First-principles data

r2SCAN+rVV10 predicts that the etch step (*Si)(*SiH)SiCl2 + HCl(g) → (*Si)SiCl3 + *SiH2 (HCl breaking the Si-Si chain bond; once the site has reacted with 1 HCl) on (110) surface of silicon with every outermost atom terminated by a single hydrogen atom (1.25 nm² cell) has a Si-Cl distance at the transition state (a bond that the reaction forms) of 2.71 Å, a Si-H distance at the transition state (a bond that the reaction forms) of 1.71 Å, a chlorine–hydrogen separation in the transition state for the bond that breaks of 1.77 angstrom, a scissile Si–Si bond length in the transition-state geometry of 2.73 angstrom and a lower bound on the wavenumber of the unstable (imaginary) mode at the TS of 661 1/cm.